| Formula | Case | Method | Remark | C11 [GPa] | C22 [GPa] | C33 [GPa] | C23 [GPa] | C13 [GPa] | C12 [GPa] |
|---|---|---|---|---|---|---|---|---|---|
| polar orthorhombic (Pca21) Hf₀.₅Zr₀.₅O₂ with Mg on 3.12% of the cation sites and compensating vacancies on 1.56% of the O sites | (001)-oriented film, ε = +2% (biaxial), one Zr₁₆Hf₁₅MgO₆₃ special quasirandom structure, monodomain, x1 along the long cell axis, x3 along P referenced to fluorite | r²SCAN | not checked against measurements | 211 | 356 | 355 | 105 | 58 | 58 |